TaSi$_{2}$ (space group P6$_{2}$22, No. 180), neutral Ta monovacancy, rich limits set by the pure elements or spontaneous vacancies, ignoring other compounds by optB86b-vdW on r²SCAN geometries (remark: not checked against measurements) → Ta-rich formation energy 3.09 eV, Si-rich formation energy 1.73 eV
the reaction SiCl3OCH(CH2N(CH3)2)(CH3)* → dmap* + SiCl3* on Ni/Si-terminated NiSi(111), dmap: 1-dimethylamino-2-propoxide by harmonic transition-state theory on rev-vdW-DF2 (remark: this method missed its lab check on barriers; it probably has a faster way to split; only an estimate, as no saddle converged) → log10 k$_{fwd}$ (s⁻¹) at 200 °C 0.4, log10 k$_{fwd}$ (s⁻¹) at 300 °C 2.4, log10 k$_{fwd}$ (s⁻¹) at 400 °C 3.8, base-10 logarithm of the per-site reverse rate constant in s⁻¹ at 300 °C and unit coverages -5.3, log₁₀ of the surface reaction probability per collision from the gas phase at 300 °C -4.4
amorphous In-Ga oxide (In:Ga = 1:5), Ga atom (bonded to 5 O; 2.83 Å from the defect) at interstitial H (charge -1; as H on metal; nearest metals Ga at 1.5 Å, Ga at 2.8 Å, Ga at 3.1 Å, Ga at 3.3 Å and In at 3.4 Å) by r²SCAN (remark: not checked against measurements; a learned potential made the glass; usually not the lowest form at this charge; without the cell's charged background, about 0.2 eV higher per unit of positive charge; with the core hole its sign may differ) → Ga 1s BE shift (initial state only) vs. mean Ga BE of the defect-free film -0.04 eV, change in the atom's initial-state Ga 1s binding energy on introducing the defect 0.01 eV
gaseous SeI, name: selenium monoiodide by ωB97M-V//ωB97X-D3(BJ) → energy change of the cation on relaxation from the neutral geometry -0.05 eV, anion relaxation energy (E$_{relaxed}$ − E$_{neutral}$ geometry) -0.09 eV